DFT results

- orthorhombic AuPd2 in #71: HSE06 (remark: doubtful: it includes the strain energy of another functional's geometry) energy relative to the I4/mmm structure -2.30 meV/atom
- orthorhombic Pt2Ta in #71: RPA@r²SCAN energy relative to the I4/mmm structure 11.54 meV/atom
- RuIr3 in Pm-3m: HSE06 (remark: doubtful: it includes the strain energy of another functional's geometry) energy relative to the I4/mmm structure -2.64 meV/atom